Computed values

Calculations on an H atom (of a hydroxyl; nearest O at 1.007 and 1.60 Å; its O has Ga at 1.92 Å (which has 4 O), In at 2.14 Å (5 O)) at interstitial H (charge -1; as a hydroxyl; nearest metals Ga at 2.3 Å, Ga at 2.5 Å, In at 2.5 Å, In at 3.2 Å and In at 3.2 Å) in amorphous In-Ga-O with In:Ga = 1:1 with HSE06 on r2SCAN geometries (remark: such values missed their lab check, which had only other elements; a learned potential made the glass; metals trap two of the electrons, and in HSE06 such forms are almost never as stable as charge +1; includes a lasting rearrangement of the glass) yield a quadrupolar coupling C_Q(²H) of 0.171 MHz and an EFG asymmetry parameter η of 0.18.
With LAK on r2SCAN geometries, we obtain for an H atom (of a hydroxyl; nearest O at 0.980 and 2.31 Å; its O has Ga at 1.91 Å (which has 4 O), Zn at 2.06 Å (4 O), Zn at 2.15 Å (4 O)) at interstitial H (charge -1; as a hydroxyl; nearest metals Ga at 2.4 Å, Zn at 2.4 Å, Zn at 2.5 Å, Zn at 2.6 Å and Zn at 2.7 Å) in amorphous Ga-Zn-O with Ga:Zn = 1:2 (remark: such values missed their lab check, which had only other elements; a learned potential made the glass; metals trap two of the electrons, and in HSE06 such forms are almost never as stable as charge +1) a quadrupolar coupling C_Q(²H) of 0.254 MHz and an EFG asymmetry parameter η of 0.06.
Calculations on an H atom (neighbours Ga at 1.54 Å (which has 3 O); nearest O at 2.46 and 2.59 Å) at interstitial H (charge -1; as H on metal; nearest metals Ga at 1.5 Å, Ga at 2.6 Å, Ga at 2.8 Å, Ga at 3.1 Å and Zn at 3.1 Å) in amorphous Ga-Zn-O with Ga:Zn = 2:1 with r²SCAN (remark: such values missed their lab check, which had only other elements; a learned potential made the glass; usually not the lowest form at this charge; includes a lasting rearrangement of the glass) yield a quadrupolar coupling C_Q(²H) of 0.083 MHz and an EFG asymmetry parameter η of 0.08.
Calculations on an H atom (neighbours In at 1.89 Å (which has 4 O), In at 1.98 Å (6 O); nearest O at 2.41 and 2.48 Å) at interstitial H (charge -1; as H on metal; nearest metals In at 1.9 Å, In at 2.0 Å, In at 2.9 Å, Zn at 3.1 Å and Zn at 3.4 Å) in amorphous In-Zn-O with In:Zn = 5:1 with HSE06 on r2SCAN geometries (remark: such values missed their lab check, which had only other elements; a learned potential made the glass; usually not the lowest form at this charge) yield a quadrupolar coupling C_Q(²H) of 0.033 MHz and an EFG asymmetry parameter η of 0.83.
With r²SCAN, we obtain for an H atom (neighbours Ga at 1.55 Å (which has 4 O); nearest O at 2.37 and 2.39 Å) at interstitial H (charge -1; as H on metal; nearest metals Ga at 1.5 Å, Ga at 2.4 Å, Ga at 2.6 Å, Ga at 3.0 Å and Ga at 3.1 Å) in amorphous Ga-Zn-O with Ga:Zn = 5:1 (remark: such values missed their lab check, which had only other elements; a learned potential made the glass; usually not the lowest form at this charge) a quadrupolar coupling C_Q(²H) of 0.080 MHz and an EFG asymmetry parameter η of 0.02.
With HSE06 on r2SCAN geometries, we obtain for an H atom (neighbours In at 1.90 Å (which has 4 O), In at 2.10 Å (5 O); nearest O at 2.48 and 2.63 Å) at interstitial H (charge -1; as H on metal; nearest metals In at 1.9 Å, In at 2.1 Å, Ga at 2.8 Å, In at 3.0 Å and Ga at 3.0 Å) in amorphous indium gallium zinc oxide with an atomic ratio of In:Ga:Zn = 1:4:1 (remark: such values missed their lab check, which had only other elements; a learned potential made the glass; usually not the lowest form at this charge) a quadrupolar coupling C_Q(²H) of 0.032 MHz and an EFG asymmetry parameter η of 0.82.
With LAK on r2SCAN geometries, we obtain for an H atom (neighbours Zn at 1.71 Å (which has 3 O), In at 1.88 Å (5 O); nearest O at 2.60 and 2.64 Å; H at 2.26 Å) at an O vacancy holding two H (charge 0; as two H on metals; the missing O was bonded to 2 In and 2 Zn; nearest metals Zn at 2.1 Å, In at 2.3 Å, In at 2.5 Å, In at 3.0 Å and Zn at 3.3 Å) in amorphous In-Zn oxide (In:Zn = 2:1) (remark: such values missed their lab check, which had only other elements; a learned potential made the glass; includes a lasting rearrangement of the glass) a quadrupolar coupling C_Q(²H) of 0.059 MHz and an EFG asymmetry parameter η of 0.29.
Calculations on an H atom (neighbours Zn at 1.66 Å (which has 3 O), Zn at 1.79 Å (4 O); nearest O at 2.59 and 2.77 Å) at interstitial H (charge -1; as H on metal; nearest metals Zn at 1.7 Å, Zn at 1.8 Å, Zn at 2.9 Å, Zn at 2.9 Å and In at 3.1 Å) in amorphous indium gallium zinc oxide with an atomic ratio of In:Ga:Zn = 5:1:6 with r²SCAN (remark: such values missed their lab check, which had only other elements; a learned potential made the glass; usually not the lowest form at this charge) yield a quadrupolar coupling C_Q(²H) of 0.059 MHz and an EFG asymmetry parameter η of 0.30.